First-principles data

[Al(CH$_4$N$_2$O)(H$_2$O)$_5$]³⁺(aq), octahedral, singlet, ligand bound by 1 carbonyl O; ligand, in any protonation state: urea by ωB97M-V/SMD//B3LYP-D4 with no outer waters => Al charge in Knizia's intrinsic atomic orbital scheme 1.55 e, intrinsic atomic orbital charge on the urea ligand 0.29 e, average IAO charge per water ligand 0.23 e, most positive IAO partial charge among the hydrogen atoms 0.460 e
monoanion [Al(C$_3$H$_2$O$_4$)$_2$(H$_2$O)$_2$]⁻ in water solution, octahedral, singlet, ligand bound by 4 carboxyl O; ligand, in any protonation state: malonate by ωB97M-V/SMD//B3LYP-D4 with no outer waters => Al charge in Knizia's intrinsic atomic orbital scheme 1.43 e, mean intrinsic atomic orbital charge per malonate ligand -1.41 e, average IAO charge per water ligand 0.20 e, most positive IAO partial charge among the hydrogen atoms 0.444 e
[Al(HO$_2$)$_2$(H$_2$O)$_4$]⁺ in aqueous solution, octahedral, singlet, ligand bound by 2 O, protonated at O ×2; ligand, in any protonation state: peroxide by ωB97M-V/SMD//B3LYP-D4 with no outer waters => Al charge in Knizia's intrinsic atomic orbital scheme 1.48 e, average IAO charge per HO$_2$ ligand -0.61 e, average IAO charge per water ligand 0.18 e, most positive IAO partial charge among the hydrogen atoms 0.448 e
[Al(OH)(H$_2$O)$_5$]²⁺ complex in water, octahedral coordination, spin singlet by ωB97M-V/SMD//B3LYP-D4 with no outer waters => Al charge in Knizia's intrinsic atomic orbital scheme 1.54 e, average IAO charge per water ligand 0.22 e, IAO charge on the hydroxide ligand -0.62 e, most positive IAO partial charge among the hydrogen atoms 0.454 e
[Al(C$_2$H$_3$O$_2$)$_3$(H$_2$O)$_3$](aq), octahedral, singlet, ligand bound by 3 carboxyl O; ligand, in any protonation state: acetate by ωB97M-V/SMD//B3LYP-D4 with no outer waters => Al charge in Knizia's intrinsic atomic orbital scheme 1.45 e, mean intrinsic atomic orbital charge per acetate ligand -0.58 e, average IAO charge per water ligand 0.10 e, most positive IAO partial charge among the hydrogen atoms 0.434 e
[Al(C$_6$H$_8$N$_3$O$_2$)(H$_2$O)$_3$]²⁺ complex in water, octahedral, singlet, ligand bound by 1 amine N, 1 carboxyl O and 1 ring N, protonated at ring N; ligand, in any protonation state: L-histidinate by ωB97M-V/SMD//B3LYP-D4 with no outer waters => Al charge in Knizia's intrinsic atomic orbital scheme 1.47 e, intrinsic atomic orbital charge on the L-histidinate ligand -0.15 e, average IAO charge per water ligand 0.23 e, most positive IAO partial charge among the hydrogen atoms 0.459 e